Task: estimate the DFT-r2SCAN result for cubic TiCoCuIn in F4̄3m.
Answer: shear modulus μ 68.6 GPa, Young modulus 176 GPa, Poisson ratio 0.29, mass density 8.11 g/cc, bulk modulus of elasticity 137 GPa and universal anisotropy 1.0

Q: What does DFT-HSE06 give for monoclinic K₂Ba(NO₂)₄ in C2/m?
A: The theoretical band gap is 4.16 eV.